compound	symmetry	system	theory	remark	result
PdNi	R3̄m	+2% biaxial strain in (0001), no Poisson relaxation	MEAM (force field)	-	strain-induced change in total energy 13.21 meV/atom; avg. in-plane stress (+ = tension) 7.529 GPa
high-temperature clinoenstatite (MgSiO3)	C2/c	+1% biaxial strain in the (010) plane	PBE	-	strain-induced change in total energy 1.334 meV/atom; avg. in-plane stress (+ = tension) 2.294 GPa
NbTaMo₂	Fm3̄m	-	PBEsol	-	average DOS within approximately ±0.2 eV of the Fermi level 0.586 states/eV per atom
B₂NSb	P6̄m2	at the lattice parameters of B₂NAs	rVV10	-	average nearest-neighbor distance 1.767 Å; mean bond length between the Sb site and its 3 nearest neighbours 1.767 Å
BaSrTi₂O₆	P4/mmm	P4/mmm chemical order, 33% hetero-pairs	rigid-ion Morse (force field)	-	volume per atom 12.4 Å^3/atom
YCrO3	Pnma	-	PBE	not the ground state	frequency of the lowest Γ-point optical mode (negative values denote imaginary frequencies) 98.22 cm-1
ZrTa₂C₃	P2₁/m	-	PBE	-	average DOS within approximately ±0.4 eV of the Fermi level 0.287 states/eV per atom
RuCoAl2	P21	+1.5% biaxial strain in the (100) plane	PET-OMAD-S (machine-learned potential)	-	volume per atom 13.0 Å^3/atom
WMoS4	Pm	+0.5% biaxial strain in the (001) plane	PBE+D3(BJ)	-	largest S–ligand distance in the first coordination shell 2.411 Å; strain perpendicular to the (001) plane -0.254 %
CuPt-ordered InGaSb₂	R3m	under biaxial strain of -2.4% in the (0001) plane	PBE	-	strain perpendicular to the (0001) plane 1.266 %
SnFCl	P4/nmm	-	vdW-DF2	-	calculated Eg (direct) 2.829 eV
MoSnSe₄	Imma	-	MACE-MPA-0 (machine-learned potential)	-	volume per atom 26.0 Å^3/atom